First-principles data

Ga₇AlAs₈ (#216), Au(Al), atomically ordered alloy by r2SCAN with HSE06 band edges => zero phonon line (hole capture at charge -2) 0.94 eV, relaxation energy (hole capture at charge -2) 0.10 eV, emission width at 300 K (hole capture at charge -2) 0.17 eV
amorphous Ga-Zn-O with Ga:Zn = 2:1, O atom (bonded to 2 Ga and 1 Zn at 1.84 to 1.94 Å), pristine, quenched model 8 by LAK on r2SCAN geometries (remark: such values missed their lab check; a learned potential made the glass) => quadrupole coupling C_Q of ¹⁷O 4.11 MHz
freestanding HfO₂ membrane with (112) faces and 8 cation layers, derived from the tetragonal P42/nmc polymorph, indices referred to a 3.6 × 3.6 × 5.2 Å cell, 1 O adsorbed as peroxide per 36 Å² surface cell on each side by r2SCAN+rVV10 (remark: not checked against measurements) => spacing between cation layers 1 and 2 (counted from the surface, mean of both faces) 1.543 Å, spacing between cation layers 2 and 3 (counted from the surface, mean of both faces) 1.915 Å, spacing between cation layers 3 and 4 (counted from the surface, mean of both faces) 1.838 Å, spacing between cation layers 4 and 5 (counted from the surface, mean of both faces) 1.744 Å
α-cristobalite SiO₂(101) surface with 4.9 single silanol groups per nm², band of the symmetric Si-C stretch of CH3 bonded to Si (mixed with the symmetric Si-O stretch of O bonded to two Si; one mode per cell) at the reacting site before the step O-SiMe3* + [AlMe2(OiPr)]2 → O-Al2Me3(OiPr)2* + SiMe4 (earlier: SiMe3(NMe2) binds at O-H and loses NMe2 as HNMe2), simulation cell of 1.6 nm² by GGA-PBEsol (remark: not checked against measurements; less sure, as it couples to atoms that were held; rough, from few k-points) => infrared intensity (per cell, summed over both in-plane directions) 1.1 km/mol
reaction Al(C2H5)(Cp)* → Al(C2H5)* + (Cp)* on Al/Cu-terminated θ-CuAl2(101) by rev-vdW-DF2 (remark: this method puts whole depositions too far uphill) => reaction energy (each species adsorbed separately) -0.09 eV
IrO₂ (#136), rutile-type lattice, shear plane (001), shear direction [010], with relaxation of all other stresses by RPBE => true shear stress (at 1.4% shear strain) 1.52 GPa, true shear stress (at 3.5% shear strain) 3.81 GPa, true shear stress (at 7% shear strain) 7.62 GPa, true shear stress (at 10.5% shear strain) 11.4 GPa, true shear stress (at 14% shear strain) 15.3 GPa, true shear stress (at 17.5% shear strain) 19.0 GPa
CH₃CCH_ads → CH₂CCH_ads + H_ads on aluminum-terminated NiAl(100) by harmonic transition-state theory on r2SCAN+rVV10//rev-vdW-DF2 (remark: the same calculation in rev-vdW-DF2 missed its lab check on barriers) => log10 of the forward rate constant in s⁻¹ (200 °C) 2.7, log10 of the forward rate constant in s⁻¹ (300 °C) 4.5, log10 of the forward rate constant in s⁻¹ (400 °C) 5.7, log10 of the backward rate constant in s⁻¹ (300 °C, per site at unit coverages) 0.2, log10 of the reaction probability per collision from the gas (300 °C) 0.0
Si₃H₈* → SiH₃SiH₂SiH₂* + H* over Si-terminated NbSi₂(101̄2) in the presence of 3.9 N(CH₃)₂ per nm², A = 1.53 nm² by harmonic transition-state theory on optB88-vdW//rev-vdW-DF2 (remark: the same calculation in rev-vdW-DF2 missed its lab check on clean surfaces' barriers; the surface itself rearranges; the layer rearranges into a higher form than its reference, and a lower one may exist; any barrier to entering the layer is left out) => log10 of the reaction probability per collision from the gas (300 °C, if the layer doesn't block it) -5.1
CH₃NC(CH₃)NCH₂ on B/Ru(101̄5) at an B precoverage of 23.6 atoms/nm², A = 1.35 nm² by optB88-vdW//rev-vdW-DF2 (remark: the same calculation in rev-vdW-DF2 missed its lab check on clean surfaces; the surface itself rearranges; the search may have missed a lower arrangement of the layer) => adsorption energy (negative if bound) -5.15 eV, change in adsorption energy from the clean surface (positive if weaker) -1.45 eV
amorphous Ga-Zn-O with Ga:Zn = 1:1, O atom (neighbours Ga at 1.80 Å (which has 4 O), Ga at 1.84 Å (4 O), Zn at 2.30 Å (3 O); 3.47 Å from the defect) at an O vacancy holding one H (charge -1; as H on metal; the missing O was bonded to 1 Ga and 3 Zn; nearest metals Zn at 1.7 Å, Ga at 1.7 Å, Zn at 1.8 Å, Zn at 2.1 Å and Zn at 3.7 Å) by LAK on r2SCAN geometries (remark: such values missed their lab check; a learned potential made the glass; it may ionize in a larger cell; metals trap two of the electrons) => quadrupole coupling C_Q of ¹⁷O -4.77 MHz, field-gradient asymmetry η 0.80
intermediate 1 in the scission of the Ge-O bond of GeO (cluster model Ge(OH)-OGeOH) by the OH⁻ anion in an aqueous medium, 3 further explicit waters, etchant at 1 mol/L, associative path; at this point: adduct by B3LYP-D4/C-PCM => Ge-O distance (bond to the leaving group) 1.915 Å
α-Al₂O₃ (#167), F(O)–Ca(Al) complex, charge -1, spin 1/2, about C1 symmetry, nucleus: F with 1 Al at 1.72 Å and 1 Ca at 2.09 Å, part of the defect, 2.66 Å from the atom with the most spin by HSE (remark: this charge is never the stable one) => net spin on the atom (in its Voronoi cell) 0.134 electrons, net s spin on the atom (in its PAW sphere) 0.009 electrons, net p spin on the atom (in its PAW sphere) 0.046 electrons
interstitial O at the interfaces of SiO₂ on both polar surfaces of GaN, 5.1 Å into the GaN from interface 2, the N face, (000-1), of GaN against SiO2, bonded to 4 Ga at charge +2, bonded to 3 Ga at charge -2 by HSE (remark: one site in one model) => net spin moment (charge state 0) 0.00 μB, length of the O atom's shortest bond, to N (charge state 0) 1.429 Å, intrinsic atomic orbital (IAO) charge of the O atom (charge state 0) -0.52 e
a Si vacancy near the interface of pseudomorphic Ge on Si(001), 2.1 Å into the Si from interface 1, at a site bonded to 4 Si by r²SCAN (remark: one site in one model; one charge is only metastable; the defect moves or rebonds away from this site; a nearby site is lower; the same calculation in HSE06 missed its lab check) => transition level above valence band of Ge (-1/-2) 0.04 eV
Ge, Fe(Ge), at the measured lattice, charge -2, spin 2, about D2d symmetry, nucleus: Ge with 4 Ge at 2.44 to 2.45 Å, 7.99 Å from the atom with the most spin, mean of 4 alike by DD-PBE0 on HSE06 geometries => net spin on the atom (in its Voronoi cell) 0.006 electrons
As₂Se₃ (#12), Taᵢ by r2SCAN+rVV10 (remark: the guest may have taken a host atom's site) => Bader charge of the Ta atom (defect charge +5) 1.95 e